When the nearest metal to an H on metal at an O vacancy holding two H (charge 0) in a-InGaZnO4 model prepared by cooling at 3 K/ps is calculated with r2SCAN ΔSCF (remark: not checked against measurements; a learned potential made the glass; some sites include a lasting rearrangement of the glass), the In 3d BE shift vs. the defect-free film's In mean (highest of 5 sites occupied by In) is 0.48 eV and the 1-sigma scatter of the In 3d core-electron binding energy shift (ΔCEBE) across 5 sites where the atom concerned is indium is 0.31 eV.